[r2SCAN+rVV10] BaAuScTe3 in C2/m, #12: average Ba Bader charge = 1.37 e, average Au Bader charge = -0.30 e, average Sc Bader charge = 1.70 e, average Te Bader charge = -0.92 e
[r2SCAN shifted to the HSE06 gap] HgGeTeO6 in P312, #149: zero-frequency electronic refractive index = 2.00, electronic dielectric constant = 4.01, RI at 589 nm = 2.06, long-wavelength birefringence = 0.020, Δn at 589 nm = 0.014, absorption threshold for vertical transitions at α = 1 μm⁻¹ = 3.45 eV
[HSE06 hybrid DFT] V3O5F in C2/m, #12: max. abs. magnetic moment per V atom (within atomic spheres) = 1.49 Bohr magnetons
[r2SCAN meta-GGA] K2UHfN4 in P2/m: non-SOC r2SCAN band gap = 1.14 eV
[r2SCAN+rVV10] C8H12CdCl2N6O6 in P-1, #2: mean atomic volume = 10 Å^3/atom
[r2SCAN+rVV10] C14H15N5O6 in Pc, #7: E_f = -0.2 eV per atom
[r2SCAN meta-GGA] La2AlGe3 in Pmm2: L* (CIELAB colour) = 78, CIELAB a* = 4, b* = 9, CIELAB chroma C* = 10
[r2SCAN+U] MgFeScO4 in Imma, #74: b-axis hole mass mh,b = 1.4 m₀, hole effective mass along the a axis = 3.4 m₀, hole eff. mass (c direction) = 20 m₀